Calculated properties

Al2 As1 Ga2 P3 in Amm2, 1/1 superlattice by PBE => Al–neighbour distance averaged over the 4 closest atoms 2.405 Å
Al1 As1 Ga1 In2 Sb3 in Pm, 2/2 superlattice by PBE => Al–neighbour distance averaged over the 4 closest atoms 2.670 Å, Ga–neighbour distance averaged over the 4 closest atoms 2.673 Å
Al3 As2 Ga3 P2 Sb2 in Pc, 2/2 superlattice by PBEsol => Al–neighbour distance averaged over the 4 closest atoms 2.498 Å, Ga–neighbour distance averaged over the 4 closest atoms 2.489 Å
Al8 Co1 Ni3 in C2/m by LDA => Al–neighbour distance averaged over the 4 closest atoms 2.416 Å
Al1 Ga1 In2 N6 Sc2 in Cm, 2/2 superlattice by PBE => Al–neighbour distance averaged over the 4 closest atoms 1.917 Å, Ga–neighbour distance averaged over the 4 closest atoms 1.975 Å